Calculated properties

compound  space group  method  result
SrZn3Ga  I4mm  DFT (PBEsol)  mean surface energy of the equilibrium shape 0.929 J/m²; share of the equilibrium shape on its main form of face 47 %; flatness of the equilibrium shape 1.07; elongation of the equilibrium shape 1; sphericity of the equilibrium shape 0.95; formation energy of a 5 nm particle -0.151 eV per atom
Ti₁₀O₁₃ (titanium oxide)  C2/m, #12  r2SCAN meta-GGA  mean surface energy of the equilibrium shape 1.10 J/m²; share of the equilibrium shape on its main form of face 36 %; flatness of the equilibrium shape 1.01; elongation of the equilibrium shape 1.16; sphericity of the equilibrium shape 0.82; formation energy of a 5 nm particle -2.896 eV per atom
Ta₂NbB₄ (tantalum niobium boride)  Immm, #71  r2SCAN meta-GGA  mean surface energy of the equilibrium shape 2.937 J/m²; flatness of the equilibrium shape 1; elongation of the equilibrium shape 1.05; sphericity of the equilibrium shape 0.93; formation energy of a 5 nm particle -0.599 eV per atom
Y₃AsTe₂  I4/mmm, #139  r2SCAN meta-GGA  mean surface energy of the equilibrium shape 0.38 J/m²; share of the equilibrium shape on its main form of face 51 %; flatness of the equilibrium shape 1.93; elongation of the equilibrium shape 1; sphericity of the equilibrium shape 0.77; formation energy of a 5 nm particle -1.553 eV per atom